First-principles data

With DFT (PBE), we obtain for Br substituting for Cl (next to 1 Mg and 2 Zn) in a sheet of Mg2ZnCl6 (1 in 18) a unit cell dimension a of 3.648 Å, a unit-cell edge length b of 18.97 Å, a distance between the outermost atomic planes of 2.982 Å, an avg. dopant–NN distance (3 neighbors) of 2.636 Å and a change in the in-plane area per atom of 0.638 %.
Calculations on a substitutional In impurity at the Zr site in Ba2O6SnZr [P4/mmm] (1 out of 4) with r2SCAN meta-GGA yield a unit cell dimension a of 5.902 Å, a lattice constant c of 4.189 Å, an avg. dopant–NN distance (6 neighbors) of 2.147 Å and a per-atom volume change ΔV/V0 of 0.628 %.
Calculations on NbO8TaTi2 [Immm] with DFT (PBEsol) yield a maximum local spin moment of 0.270 μ_B and an excess enthalpy over a mechanical mixture of Cmmm TiTaO4 and Cmmm TiNbO4 of -2.315 meV atom⁻¹.
Calculations on the (11-20) surface of LiNbO3-type LiO3Ta (7.7 Å thin film) with HSE06@PBE yield a theoretical VBM–CBM gap of 4.94 eV. When bulk LiO3Ta (R3c) is measured, the band gap is 4.8 eV.
Calculations on a substitutional Si impurity at the As site (site 2 of 3) in As3W2 [C2/m] (dopant: Si, 5.56%) with DFT (PBE) yield an average DOS within approximately ±0.4 eV of the Fermi level of 0.408 states/eV per atom.
Calculations on a neutral interstitial H atom in hexagonal close-packed Al (periodic cell with 36 atoms) with DFT (PBEsol) yield a largest displacement magnitude among host-lattice atoms of 0.050 Å.
Calculations on the (0 0 1) surface of rock salt InN [Fm-3m] (7.1 Å thin film) with PW91 yield an average DOS within approximately ±0.2 eV of the Fermi level of 0.148 states/eV per atom.
With WC, we obtain for the neutral Ge vacancy (4-fold site) in C3Ge2Si4Sn [P3m1] (pure-element reservoirs, 30-atom supercell) (remark: doubtful: it includes the strain energy of another functional's geometry) an E_form of 0.05 eV.
Calculations on the (010) surface of GaAlSb2 [Cm] (11.2 Å film) with PW91 (remark: doubtful: it includes the strain energy of another functional's geometry) yield a specific surface energy of 0.30 J/m2.
Calculations on the neutral Pb vacancy in AlNbO6Pb2 [Pm] (pure-element reservoirs, 30-atom supercell) with PET-OMat-S+D3(BJ) (machine-learned potential) yield an E_form of 4.22 eV.
With HSE06@PBE, we obtain for a (010) surface slab of Hg2Te3Zn (roughly 13 Å in thickness, a {110} face of the cubic parent, outermost tellurium substituted with selenium) a theoretical Eg^dir of 1.129 eV.
Calculations on As2SSb2Se2Te3 [P-1] with PBE+D3(BJ) yield an average distance between Se and its 3 nearest neighbours of 2.733 Å.